{"formula": "monoclinic HfO₂", "sg": "P2₁/c", "case": "oxygen-hydrogen pair (Oᵢ–Hᵢ), net spin 1 μB at charge -2 and 0 μB at charge -3, in a metastable form at charge -2", "xc": "HISS", "remark": "one charge is never the lowest (negative U); the pair isn't bound at some charges; the host also self-traps holes; such values missed their lab check", "emission width at 0 K (hole capture at charge -3) [eV]": 0.59}
{"formula": "anatase TiO2", "sg": "I41/amd", "case": "vacancy of Ti, net spin 1 μB at charge -1 and 0 μB at charge -2, in a metastable form at charge -2", "xc": "DD-r²SCAN", "remark": "one charge is never the lowest (negative U); the host also self-traps holes; such values missed their lab check", "emission width at 0 K (hole capture at charge -2) [eV]": 0.69}
{"formula": "alpha-quartz SiO₂", "sg": "P3₂21", "case": "lithium-zirconium pair (Liᵢ–Zr_Si), net spin 0 μB at charge +1 and 1 μB at charge 0", "xc": "hybrid DFT (HSE06)", "remark": "such values missed their lab check", "emission width at 0 K (hole capture at charge 0) [eV]": 0.61}
{"formula": "HfZrO₄", "sg": "Pc", "case": "vacancy-magnesium pair (VO–MgHf), on the O site with 2 Hf + 1 Zr neighbours at a mean 2.11 Å, net spin 0 μB at charge 0 and 1 μB at charge -1", "xc": "HISS", "remark": "the host also self-traps holes; such values missed their lab check", "emission width at 0 K (hole capture at charge -1) [eV]": 0.54}
{"formula": "hexagonal La2O3", "sg": "P-3m1", "case": "Ti on La's site, net spin 1 μB at charge 0 and 0 μB at charge -1, in a metastable form at charge -1", "xc": "HISS", "remark": "a lower electronic state was found; the host also self-traps holes; such values missed their lab check", "emission width at 0 K (hole capture at charge -1) [eV]": 0.51}
{"formula": "wurtzite GaN", "sg": "P6₃mc", "case": "tantalum in an interstitial position (Taᵢ), net spin 1 μB at charge +4 and 0 μB at charge +3, in a metastable form at charge +3", "xc": "DFT (r2SCAN)", "remark": "the same atoms are lower as another defect; such values missed their lab check", "emission width at 0 K (electron capture at charge +4) [eV]": 0.32}
{"formula": "hafnon (HfSiO₄)", "case": "manganese at the hafnium position (MnHf), net spin 4 μB at charge -1 and 5 μB at charge -2", "xc": "HISS", "remark": "such values missed their lab check", "emission width at 0 K (electron capture at charge -1) [eV]": 0.65, "emission width at 0 K (hole capture at charge -2) [eV]": 0.55}
{"formula": "cubic BAs", "sg": "F4̄3m", "case": "antimony at the boron position (SbB), net spin 1 μB at charge +1 and 0 μB at charge 0", "xc": "hybrid DFT (HSE06)", "remark": "such values missed their lab check", "emission width at 0 K (hole capture at charge 0) [eV]": 0.15}